Task: estimate the GGA-PBEsol result for Ba1 Ni2 Si1 (No. 194).
Answer: ρ 6.11 g/cc and density of states at the Fermi level 0.77 per eV per atom

Q: What does r2SCAN+rVV10 give for indium(I) tetrafluoroborate (No. 216)?
A: The ρ is 3.22 g/cc and the energy of cohesion is 4.73 eV per atom.

Q: What does r2SCAN+rVV10 give for ScBr2F (Immm)?
A: The ρ is 3.79 g/cc, the decomposition energy (negative if stable) is 0 meV/atom and the energy of cohesion is 4.75 eV per atom.

Task: estimate the optB86b-vdW result for Br2 In1 K1 (No. 63).
Answer: total magnetic moment per atom 0.0 μ_B/atom